DFT results

Crystal & Case & Theory & Remark & Reaction energy per molecule (from the uncoated surface and the gas, negative if favourable) [eV] \\
\hline
bare rutile SnO2(110) & ordered monolayer of the sulfonic acid C8H18O3S (R-SO3H → RSO3* + H*, R = octyl, H* on a surface anion), 2.33 molecules per nm², 1 per cell & r²SCAN+rVV10 on rev-vdW-DF2 geometries & not checked against measurements; sensitive to the slab's thickness & -3.94 \\